| Compound | System | Theory | Remark | Quadrupole coupling C_Q of ¹⁷O [MHz] | Field-gradient asymmetry η |
|---|---|---|---|---|---|
| low-density amorphous structure of InGaZnO4 at 5.53 grams per cubic centimetre | O atom (bonded to 1 In and 3 Zn; 2.84 Å from the defect) at an O vacancy (charge 0; the missing O was bonded to 1 In, 1 Ga and 1 Zn; nearest metals Zn at 2.2 Å, In at 2.2 Å, Ga at 2.6 Å, Zn at 3.2 Å and Zn at 3.3 Å) | r2SCAN | such values missed their lab check; a learned potential made the glass; it may ionize in a larger cell | 2.94 | 0.86 |